Computed values

Q: What does r2SCAN molecular dynamics give for one impact of a neutral 50 eV Ar atom on Si(111):H (one H per top Si atom) after exchange of 5.2 H per nm² for F (target at 0 K, bombarded at normal incidence, line of incidence 1.28 Å from F (1.6 Å above the surface) and 1.25 Å from Si (0.1 Å deep), depth zero at the highest host atom, negative on the vacuum side) (remark: one trajectory, not a mean)?
A: The potential energy gained by the system at time 0.8 fs is -0.01 eV, the potential energy gained by the system at time 5 fs is 0.09 eV, the potential energy gained by the system at time 9.2 fs is 1.07 eV, the potential energy gained by the system at time 13.4 fs is 4.99 eV, the potential energy gained by the system at time 17.8 fs is 6.80 eV and the potential energy gained by the system at time 22.5 fs is 3.80 eV.